DFT results

| compound | symmetry | system | method | remark | result |
|---|---|---|---|---|---|
| NaCeFe₄As₄ | Cmmm | - | r2SCAN | - | site magnetic moment (max.) 2.80 Bohr magnetons; μ_0M_s 0.00 T; abs(P(EF)) 0.00 %; magnetic energy difference ΔE = E_other − EFM (lowest-energy other order) -96 meV per magnetic atom |
| Fe₂(C₂O₄)(HPO₄)₂·2H₂O | P1̄ | - | r2SCAN+U+rVV10 | - | formation energy from the elements -1.6 eV/atom |
| ordered MgTe₀.₂₅Se₀.₇₅ | P4̄3m | (110) facet | DD-RSH-CAM, as a correction to r2SCAN | from the mean of two faces 0.3 eV apart | IP (DD-RSH-CAM, most stable surface) 7.14 eV; electron affinity (EA) from the DD-RSH-CAM hybrid functional 3.33 eV |
| La36NbW5O72 | P-1 | - | r2SCAN | - | mean atomic volume 16 A^3/atom |
| Si₂BP | I4̄2d | - | r2SCAN | - | density 2.68 g cm⁻³; decomposition energy (negative if stable) 36 meV atom⁻¹; atomization energy per atom 4.93 eV/atom |
| YRh₂Si₂ | I4/mmm | (001) facet | RPBE | - | RPBE-calculated hydrogen adsorption energy ΔE_H* -0.23 eV; CO adsorption energy (RPBE) -1.484 eV; RPBE ΔΔE_ads (H − CO) 1.25 eV |
| ZnTi₃N₂ | P6₃/mmc | neutral N vacancy (VN), N-rich regime | r2SCAN | - | ΔEf 4.1 eV |
| Tl3VSe2S2 | Fmm2 | (010) surface | r2SCAN+rVV10 | - | VBM depth below vacuum 5.2 eV |
| Cs₂Cd₂O₃ | P2₁/c | - | HSE06 | - | computed Eg^dir 2.12 eV |
| SrYCuS₃ | Pnma | - | r2SCAN, harmonic | - | r2SCAN frequency of the lowest optical mode at Γ (negative values denote imaginary frequencies) 36 cm-1; highest Γ-point phonon frequency without LO-TO splitting (r2SCAN) 309 cm-1; softest cell-doubling zone-boundary phonon in r2SCAN (imaginary frequencies given as negative) 26 cm-1; phonon ω_min (r2SCAN, negative if imaginary, else 0) 0 cm-1; r²SCAN maximum phonon frequency ω_max 317 cm-1; average phonon frequency (r2SCAN) 181 cm-1 |
| Cu6ZnO8 | Fm-3m | - | r2SCAN | the magnetic order is undecided | site magnetic moment (max.) 0.46 Bohr magnetons; μ_0M_s 0.12 T; abs(P(EF)) 51 %; magnetic energy difference ΔE = E_other − EFM (lowest-energy other order) -10 meV per magnetic atom |
| SnV4O12 | P2/c | - | HSE06 | - | mean atomic volume 14 A^3/atom |
| Ta₃MoCo₂ | Fmm2 | - | r2SCAN | - | magnetization M 0.0 Bohr magnetons per atom |
| AgCuHgSiSe₄ | I4̄ | - | r2SCAN | - | density 6.18 g cm⁻³; decomposition energy (negative if stable) 8 meV atom⁻¹; atomization energy per atom 3.08 eV/atom |
| Zr₂TcCo | Fm3̄m | (111) facet | r2SCAN | - | workfunction 3.5 eV |
| TaVO4 | I41md | neutral Ta vacancy, Ta-rich | r2SCAN | - | ΔEf 6.9 eV |